r2SCAN+D3(BJ) run on HRhS2 (Pmn21), +1% biaxial strain in the (010) plane finished: lowest zone-center optical phonon frequency (negative if imaginary) = 98.15 1/cm